Computed values

crystal  system  functional  remark  result
N-Ga3 dangling bond near the polar GaN/Si3N4 interfaces  1.0 Å into the GaN from interface 2, the N face, (000-1), of GaN against Si3N4, total charge +1, reaction: N-H + H on an anion → bare N + H2  HISS  one path at one site in one model; the bonds that change differ from those named; the H2 is bound to the site; the path dips below its start; a lower spin state wasn't relaxed; not checked against measurements  initial-state energy relative to an isolated neutral dangling bond, gas-phase H2 and a hole at the valence-band maximum of GaN -5.82 eV
near-interface Ga dangling bond with three N back-bonds at SiO2 on both polar faces of GaN  0.7 Å into the GaN from interface 1, the Ga face, (0001), of GaN against SiO2, total charge +1, reaction: Ga-H + H on an anion → bare Ga + H2  r2SCAN meta-GGA  one path at one site in one model; not checked against measurements  initial-state energy relative to an isolated neutral dangling bond, gas-phase H2 and a hole at the valence-band maximum of GaN -2.30 eV; saddle-point energy referenced to the lone neutral dangling bond, a free H2 molecule and a hole at the GaN VBM -1.97 eV; energy of the reaction end point, taking the isolated charge-neutral dangling bond plus H2(g) plus a hole at the GaN VBM as zero -2.10 eV